First-principles data

According to HSE06, trigonal ordered Na3Ba0.5Ca1.5NbP4 [P-3m1, trigonal] has a net magnetic moment of 0.0 μB/atom.
At the r2SCAN+rVV10 level, monoclinic YScBr4Cl2 [C2/m, monoclinic] shows a net magnetic moment of 0.0 μB/atom.
At the PBEsol level, orthorhombic Ba2Pd2Au [Cmce, orthorhombic] shows a net magnetic moment of 0.0 μB/atom.
According to r2SCAN+rVV10, Mo2S3 [P-1] has a net magnetic moment of 0.0 μB/atom.